[PBE] Sn2CGe [P3m1]: average volume per atom = 22.7 Å³/atom